formula	symmetry	method	result
MnAl2Br2Cl6	C2/m	r2SCAN+U+rVV10 shifted to the HSE06 gap	refractive index at long wavelengths 1.71; electronic permittivity 2.92; refractive index at 589 nm 1.73; birefringence at long wavelengths 0.071; birefringence at 589 nm 0.078; Abbe number 43
RbKPb₂Sb₂	P3m1, No. 156	r2SCAN+rVV10 shifted to the HSE06 gap	refractive index at long wavelengths 3.46; electronic permittivity 12.0; refractive index at 589 nm 4.03; birefringence at long wavelengths 0.572; birefringence at 589 nm 1.667; onset of direct absorption at 1 per μm 0.82 eV
KTlWS₄	P2₁/m, No. 11	r2SCAN+rVV10 shifted to the HSE06 gap	refractive index at long wavelengths 2.40; electronic permittivity 5.75; refractive index at 589 nm 2.61; birefringence at long wavelengths 0.041; birefringence at 589 nm 0.075; Abbe number 7.1
LiCeTeSe	R3m, No. 160	r2SCAN+rVV10 shifted to the HSE06 gap	refractive index at long wavelengths 2.45; electronic permittivity 6.00; refractive index at 589 nm 2.61; birefringence at long wavelengths 0.085; birefringence at 589 nm 0.110; onset of direct absorption at 1 per μm 2.37 eV
Rb₂ThBr₂Cl₄	I4/mmm, No. 139	r2SCAN+rVV10 shifted to the HSE06 gap	refractive index at long wavelengths 1.73; electronic permittivity 2.99; refractive index at 589 nm 1.76; birefringence at long wavelengths 0.024; birefringence at 589 nm 0.027; Abbe number 37
TlBi₂O₄Br	P4/mmm, No. 123	r2SCAN shifted to the HSE06 gap	refractive index at long wavelengths 2.35; electronic permittivity 5.55; refractive index at 589 nm 2.47; birefringence at long wavelengths 0.101; birefringence at 589 nm 0.106; onset of direct absorption at 1 per μm 3.06 eV
SrBi₂Se₄	R3̄m, No. 166	r2SCAN+rVV10 shifted to the HSE06 gap	refractive index at long wavelengths 3.27; electronic permittivity 10.7; refractive index at 589 nm 4.05; birefringence at long wavelengths 0.222; birefringence at 589 nm 0.567; onset of direct absorption at 1 per μm 1.70 eV
Rb₂EuMgBi₂	P4̄m2, No. 115	r2SCAN+rVV10 shifted to the HSE06 gap	refractive index at long wavelengths 2.73; electronic permittivity 7.47; refractive index at 589 nm 2.85; birefringence at long wavelengths 0.096; birefringence at 589 nm 0.122; onset of direct absorption at 1 per μm 1.31 eV
C₇H₁₁N₃O₃	P1̄, No. 2	r2SCAN+rVV10 shifted to the HSE06 gap	refractive index at long wavelengths 1.70; electronic permittivity 2.90; refractive index at 589 nm 1.75; birefringence at long wavelengths 0.327; birefringence at 589 nm 0.387; Abbe number 20
Ca₅GeBi₂	Pnma, No. 62	r2SCAN+rVV10 shifted to the HSE06 gap	refractive index at long wavelengths 3.48; electronic permittivity 12.1; refractive index at 589 nm 4.18; birefringence at long wavelengths 0.141; birefringence at 589 nm 0.223; onset of direct absorption at 1 per μm 0.95 eV
C₁₄H₁₂BrNO	P2₁, No. 4	r2SCAN+rVV10 shifted to the HSE06 gap	refractive index at long wavelengths 1.88; electronic permittivity 3.55; refractive index at 589 nm 1.97; birefringence at long wavelengths 0.496; birefringence at 589 nm 0.611; Abbe number 13
NiReF₆	R3̄, No. 148	r2SCAN+U shifted to the HSE06 gap	refractive index at long wavelengths 1.63; electronic permittivity 2.65; refractive index at 589 nm 1.65; birefringence at long wavelengths 0.015; birefringence at 589 nm 0.017; Abbe number 40